DFT results

Compound & Symmetry & Case & Functional & Remark & Result \\
\hline
Fe2PtPd & P2/m, #10 & Fe-site Ga (Ga_Fe) (site 1 of 3), 1 out of 16 & HSE12s & - & D(E) averaged from about 0.4 eV below to about 0.4 eV above E_F 0.270 states/eV per atom; near-E_F spin polarization -33.77 %; total spin moment m_s of the cell 55.17 Bohr magnetons; largest on-site spin moment 3.574 Bohr magnetons \\
Ru5Co & P-3m1, #164 & Ru-site Ag (Ag_Ru) (site 5 of 5), 10% Ag-doped & DFT-LDA & - & D(E) averaged from about 0.4 eV below to about 0.4 eV above E_F 0.954 states/eV per atom; near-E_F spin polarization -2.11 %; total spin moment m_s of the cell 2.026 Bohr magnetons; largest on-site spin moment 1.074 Bohr magnetons \\
Ni5Ga6 & Immm, #71 & - & vdW-DF-C09 & - & D(E) averaged from about 0.4 eV below to about 0.4 eV above E_F 0.421 states/eV per atom \\
Pd2Se3 & R-3c, #167 & - & TM & - & D(E) averaged from about 0.4 eV below to about 0.4 eV above E_F 0.530 states/eV per atom \\
Ti3TaCoAl5 & P4mm, #99 & neutral missing Al atom (v_Al) (site 5 of 5), 40-site supercell & r²SCAN & - & D(E) averaged from about 0.4 eV below to about 0.4 eV above E_F 0.706 states/eV per atom \\
Mn2Co3Ga & P-3m1, #164 & Ga-site Al (Al_Ga), 1 out of 6 & GGA-PBEsol & - & D(E) averaged from about 0.4 eV below to about 0.4 eV above E_F 0.706 states/eV per atom; near-E_F spin polarization 72.14 %; total spin moment m_s of the cell 48.02 Bohr magnetons; largest on-site spin moment 2.633 Bohr magnetons \\
La5Ga2 & C2/c, #15 & Ga-site Cd (Cd_Ga), 1 out of 8 & HSE & doubtful: the cells may differ in a second way, such as a distortion that only some of them made, so their differences needn't come from the stated change & D(E) averaged from about 0.4 eV below to about 0.4 eV above E_F 0.877 states/eV per atom \\
La5Ag2Sb & I4/mcm, #140 & Ag-site Li (Li_Ag), 1 out of 8 & HSE & - & D(E) averaged from about 0.4 eV below to about 0.4 eV above E_F 0.926 states/eV per atom \\
Mn3Fe6Pt2Pd & Pmm2, #25 & - & MGGAC & - & D(E) averaged from about 0.4 eV below to about 0.4 eV above E_F 0.617 states/eV per atom; near-E_F spin polarization -55.08 %; largest on-site spin moment 3.957 Bohr magnetons \\
ordered InP0.875As0.125 & Pmmm, #47 & neutral missing In atom (v_In) (site 3 of 4), 32-site supercell & DFT-LDA & - & D(E) averaged from about 0.4 eV below to about 0.4 eV above E_F 0.538 states/eV per atom \\
W3Mo3RuIr & R3 & - & HISS & - & D(E) averaged from about 0.4 eV below to about 0.4 eV above E_F 0.693 states/eV per atom \\
Sn5BiSe6 & C2/m, #12 & Sn-site In (In_Sn) (site 3 of 3), 1 out of 20 & HSE & doubtful: the cells may differ in a second way, such as a distortion that only some of them made, so their differences needn't come from the stated change & D(E) averaged from about 0.4 eV below to about 0.4 eV above E_F 0.248 states/eV per atom \\
Ba2Sr3InGa5 & P-6m2, #187 & neutral missing Ga atom (v_Ga) (3-fold site), 33-site supercell & r²SCAN & - & D(E) averaged from about 0.4 eV below to about 0.4 eV above E_F 0.527 states/eV per atom \\
V2GaC & R3m, #160 & - & DFT-LDA & - & D(E) averaged from about 0.4 eV below to about 0.4 eV above E_F 0.543 states/eV per atom \\
Pt3NiSe8 & R-3m, #166 & Pt-site Au (Au_Pt), 1 out of 12 & r²SCAN & - & D(E) averaged from about 0.4 eV below to about 0.4 eV above E_F 0.269 states/eV per atom \\
Hf6PtSn & Pm-3, #200 & neutral Hf-on-Pt antisite (Hf_Pt), 32-site supercell & GGA-PBEsol & - & D(E) averaged from about 0.4 eV below to about 0.4 eV above E_F 1.089 states/eV per atom \\